Simulation summary

[PBE] CdI2-type platinum diselenide, sheet, 2 layers: EA = 4.58 eV
[PBEsol] ordered InAs₀.₅Sb₀.₅ (space group P3m1), (11-20) surface plane, 6.7 Å film: EA = 4.34 eV
[PBE] AlBN₂ (space group P3m1), (11-20) surface plane, 10.0 Å film: EA = 2.46 eV
[RPBE] ZnHgCdTe₃ (space group Imm2), (100) surface plane, 9.0 Å film: EA = 3.52 eV